Calculations on cadmium diffusing by the vacancy mechanism in molybdenum phosphide (P-6m2) (P-site species + V_P pair, chemical-potential range cut off by elemental precipitation or spontaneous vacancies, stability against other compounds not imposed) with PBEsol on r2SCAN geometries (remark: the same calculation in r2SCAN missed its lab check; diffusion in real samples may be far faster) yield an activation energy of diffusion with equilibrium vacancies (Mo-rich) of 3.45 eV and an activation energy of diffusion with equilibrium vacancies (P-rich) of 4.97 eV.

Calculations on an O atom (bonded to 5 Zn at 1.99 to 2.21 Å) in amorphous In-Zn oxide (In:Zn = 1:5) (defect-free, quenched sample 4) with LAK on r2SCAN geometries (remark: such values missed their lab check; a learned potential made the glass) yield a quadrupole coupling C_Q of ¹⁷O of 1.52 MHz.

Calculations on the reaction (O)2AlEt* + H2O → (O)2Al(OH)* + C2H6 (co-reactant's ligand exchange; following O-H* + AlEt3 → O-AlEt2* + C2H6 and then O-H* + O-AlEt2* → (O)2AlEt* + C2H6; the grafted Al is bonded to two O and one OH of the surface) on hydroxylated α-Al2O3(0001), with 15.3 bridging OH per nm² (1.37 nm² cell) with transition-state theory on rev-vdW-DF2//r2SCAN+rVV10 (remark: r2SCAN+rVV10 missed its lab check on barriers) yield a log10 of the rate constant of crossing the barrier in s⁻¹ (from the adsorbed state, 300 °C) of 4.9 and a log10 of the rate constant of crossing the barrier in s⁻¹ (from the adsorbed state, 400 °C) of 6.1.

Calculations on the second intermediate of Si–N bond scission in SiF₃–NHSi(CH₃)₃ (SiCN cluster model) by aqueous F⁻ (3 further explicit waters, etchant at 1 mol/L, associative path; at this point: adduct) with B3LYP-D4/C-PCM yield a Si-N distance (bond to the leaving group) of 1.796 Å, a Si-O distance (new bond) of 2.028 Å and an angle between the new bond and the bond to the leaving group of 89 degrees.

With r²SCAN, we obtain for InGaZnO₄ (space group R3m) doped with 1.4×10²¹ cm⁻³ Y on 11.1% of the In sites (crystal with layered Ga/Zn ordering, ordered array of neutral dopants, undoped r2SCAN cell) (remark: not checked against measurements) a mean linear lattice strain if the cell were freed of 0.189 %, a lattice strain along c if the cell were freed of -0.228 %, a lattice strain perpendicular to c if the cell were freed of 0.397 %, a linear lattice strain per dopant density of 1.39 Å³ and a calculated change in the band gap from the dopants' lattice strain alone of -0.011 eV.

Calculations on B_N in c-boron nitride (q = +1, S = 1/2, approximate Cs symmetry) with HSE06 (remark: the ground state is unsure) yield a net spin on all the B atoms of 0.73 electrons and a net spin on all the N atoms of 0.27 electrons.

Calculations on single Re atom on S-deficient freestanding monolayer 1T-ZrS₂, with a closest pair of S atoms removed from the top and bottom surfaces with rev-vdW-DF2 on r2SCAN+rVV10 geometries (remark: the same calculation in r2SCAN+rVV10 missed its lab check; includes a lasting relaxation of the sheet; the empty opening is metastable) yield a binding energy (at its deepest site, against the free atom, positive if bound) of 5.72 eV, an energy relative to the free atom (at the transition state for passing through) of -4.61 eV, an energy relative to an adatom on the pristine sheet (at its deepest site) of -0.93 eV and an energy relative to an adatom on the pristine sheet (at the transition state for passing through) of 0.18 eV.

Calculations on gaseous Sn(NEtMe)4 (name: tetrakis(ethylmethylamido)tin) with binary-encounter-Bethe (BEB) theory on Hartree-Fock orbitals with an ωB97M-V threshold (remark: this method missed its lab check) yield a peak total electron-impact ionization cross section of 44.3 Å².

With r2SCAN+rVV10, we obtain for monoclinic HfO₂, space group P21/c, doped with scandium (6.25% of cation sites) and containing 1.56% compensating oxygen vacancies (εxx = εyy = 0% referred to the polar phase's (001) plane, this phase's own lowest-energy orientation, one SQS realization, Hf₃₀Sc₂O₆₃) (remark: not checked against measurements) an energy relative to the polar Pca21 film of -38.9 meV per formula unit.

With G0W0@ωB97X-D3(BJ)//ωB97X-D3(BJ), we obtain for gaseous IrF6 (name: iridium hexafluoride) (remark: not checked against measurements) a binding energy of occupied level 13 (counted from the highest, with levels of like energy grouped) of 38.3 eV.

With BEEF-vdW on rescaled rev-vdW-DF2 geometries, we obtain for TiN(100) with one N at 2.1 Å depth replaced by Pd (remark: the same calculation in rev-vdW-DF2 missed its lab check on pure metals) a substitution energy (Pd taken from solid Pd, N returned to gaseous NH3 minus 3/2 H2) of 5.88 eV and a segregation energy (from the like site 4.3 Å deep, negative if this site is favored) of -0.09 eV.

With HSE06, we obtain for Li on Ga's site next to Mn on Ga's site in wurtzite GaN (P63mc) (in its lowest form at each charge) (remark: not checked against measurements) a transition level above valence band (0/-1) of 1.27 eV, a pressure coefficient of the transition level's height above the valence band (0/-1) of 10 meV/GPa and a pressure coefficient of the transition level's depth below the conduction band (0/-1) of 28 meV/GPa.